Task: estimate the PBE+D3(BJ) result for TiMoS2Te2 (P-6m2) (ε_biax = +1.5% in the (0001) plane, all other strains zero).
Answer: density of electronic states g(E) within roughly 0.2 eV on either side of the Fermi level 0.642 states/eV per atom, DOS spin polarization near EF 35.26 %, maximum spin magnetic moment on a single atom 0.205 Bohr magnetons, strain energy 4.430 meV per atom and half-trace of the in-plane stress tensor (compression negative) 2.387 GPa

Q: What does DFT (PBEsol) give for Hf2ZrTiSi4 (Pm) (+1.5% biaxial strain in the (100) plane, other dimensions held)?
A: The density of electronic states g(E) within roughly 0.2 eV on either side of the Fermi level is 0.263 states/eV per atom, the strain energy is 8.039 meV per atom and the half-trace of the in-plane stress tensor (compression negative) is 5.196 GPa.

Q: What does DFT (PBE) give for CoPdSi2 (P4mm) (remark: doubtful)?
A: The density of electronic states g(E) within roughly 0.2 eV on either side of the Fermi level is 0.466 states/eV per atom.

Q: What does DFT (r2SCAN) give for PbSi3C2Ge2 (Cmm2) (-2% uniaxial strain along [001])?
A: The density of electronic states g(E) within roughly 0.2 eV on either side of the Fermi level is 0.254 states/eV per atom, the strain energy is 2.558 meV per atom and the σ (uniaxial, tension positive) is -2.506 GPa.

Q: What does PBE+D3(BJ) give for TiPTe3 (R-3)?
A: The density of electronic states g(E) within roughly 0.2 eV on either side of the Fermi level is 0.550 states/eV per atom, the DOS spin polarization near EF is 24.90 % and the maximum spin magnetic moment on a single atom is 0.746 Bohr magnetons.

Q: What does DFT (r2SCAN) give for GaSb (I-4m2)?
A: The density of electronic states g(E) within roughly 0.2 eV on either side of the Fermi level is 0.354 states/eV per atom and the average Fermi velocity is 12.92 10⁵ m/s.

Task: estimate the DFT (PBE) result for SrTi2HfO6 (R32).
Answer: density of electronic states g(E) within roughly 0.2 eV on either side of the Fermi level 0.388 states/eV per atom, DOS spin polarization near EF 54.50 % and maximum spin magnetic moment on a single atom 0.663 Bohr magnetons

Q: What does DFT (PBE) give for HfWS5 (I4mm) (at 2 GPa)?
A: The density of electronic states g(E) within roughly 0.2 eV on either side of the Fermi level is 0.462 states/eV per atom.

Task: estimate the AM05 result for Si5C3 (Pm).
Answer: density of electronic states g(E) within roughly 0.2 eV on either side of the Fermi level 0.134 states/eV per atom

Task: estimate the AM05 result for ThAu2 (P6/mmm) (at 6 GPa).
Answer: density of electronic states g(E) within roughly 0.2 eV on either side of the Fermi level 0.583 states/eV per atom and average Fermi velocity 5.151 10⁵ m/s

Q: What does DFT (PBEsol) give for HfWCoSi2 (I-4m2) ((001) plane strained biaxially by -1.5%)?
A: The density of electronic states g(E) within roughly 0.2 eV on either side of the Fermi level is 0.818 states/eV per atom, the DOS spin polarization near EF is -33.89 %, the maximum spin magnetic moment on a single atom is 0.847 Bohr magnetons, the strain energy is 5.006 meV per atom and the half-trace of the in-plane stress tensor (compression negative) is -3.837 GPa.

Task: estimate the DFT (PBEsol) result for CaCu2Ge2 (I4/mmm) (on the lattice of CaCu2Si2).
Answer: density of electronic states g(E) within roughly 0.2 eV on either side of the Fermi level 0.283 states/eV per atom, Drude plasma energy ħω_p averaged over directions 6.252 eV, bare in-plane plasma frequency ωp,ab 5.693 eV, intraband plasma energy for polarisation parallel to the c axis 7.240 eV, bulk resistivity × MFP, directional mean 11.71 10⁻¹⁶ Ω m² and ρλ perpendicular to the c-axis 13.72 10⁻¹⁶ Ω m²

Task: estimate the DFT-LDA result for Au (I4/mmm).
Answer: density of electronic states g(E) within roughly 0.2 eV on either side of the Fermi level 0.280 states/eV per atom, average Fermi velocity 13.89 10⁵ m/s, elastic stiffness c11 176.3 GPa, elastic stiffness c12 180.8 GPa, elastic stiffness c13 181.3 GPa and elastic stiffness c33 262.0 GPa

Q: What does DFT (PBEsol) give for hcp La (P63/mmc)?
A: The density of electronic states g(E) within roughly 0.2 eV on either side of the Fermi level is 1.841 states/eV per atom and the average Fermi velocity is 3.763 10⁵ m/s.

Q: What does DFT (PBEsol) give for In3GaBi4 (P-43m)?
A: The density of electronic states g(E) within roughly 0.2 eV on either side of the Fermi level is 0.129 states/eV per atom.

Q: What does PBE+rVV10L give for MoVS2Se2 (P-6m2)?
A: The density of electronic states g(E) within roughly 0.2 eV on either side of the Fermi level is 0.429 states/eV per atom, the DOS spin polarization near EF is -44.14 % and the maximum spin magnetic moment on a single atom is 0.650 Bohr magnetons.

Task: estimate the r2SCAN+rVV10 result for BiVSe4 (P-6m2).
Answer: density of electronic states g(E) within roughly 0.2 eV on either side of the Fermi level 0.444 states/eV per atom, DOS spin polarization near EF 23.40 % and maximum spin magnetic moment on a single atom 1.270 Bohr magnetons

Q: What does DFT (PBE) give for RuNiSi2 (P4/mmm)?
A: The density of electronic states g(E) within roughly 0.2 eV on either side of the Fermi level is 0.360 states/eV per atom.

Task: estimate the DFT (PBEsol) result for ε-TiH2 (I4/mmm).
Answer: density of electronic states g(E) within roughly 0.2 eV on either side of the Fermi level 0.381 states/eV per atom, Drude plasma energy ħω_p averaged over directions 3.180 eV, bare in-plane plasma frequency ωp,ab 3.112 eV, intraband plasma energy for polarisation parallel to the c axis 3.313 eV, bulk resistivity × MFP, directional mean 15.03 10⁻¹⁶ Ω m² and ρλ perpendicular to the c-axis 15.78 10⁻¹⁶ Ω m²

Q: What does DFT (PBEsol) give for ZrTiSiGe (Pm) (at 4 GPa)?
A: The density of electronic states g(E) within roughly 0.2 eV on either side of the Fermi level is 0.521 states/eV per atom.

Task: estimate the DFT (PBEsol) result for WMo (R-3m) (at 6 GPa) (remark: doubtful: the k-mesh, or the interpolation on it, may be too coarse).
Answer: density of electronic states g(E) within roughly 0.2 eV on either side of the Fermi level 0.769 states/eV per atom and average Fermi velocity 6.855 10⁵ m/s

Task: estimate the DFT (r2SCAN) result for La2RuAlO6 (R-3).
Answer: density of electronic states g(E) within roughly 0.2 eV on either side of the Fermi level 0.421 states/eV per atom, DOS spin polarization near EF -99.82 % and maximum spin magnetic moment on a single atom 0.737 Bohr magnetons

Q: What does DFT (PBE) give for Cr6RuIrN2 (P4/mmm)?
A: The density of electronic states g(E) within roughly 0.2 eV on either side of the Fermi level is 1.282 states/eV per atom.

Task: estimate the DFT-LDA result for Ga3NPAs (P3m1).
Answer: density of electronic states g(E) within roughly 0.2 eV on either side of the Fermi level 0.085 states/eV per atom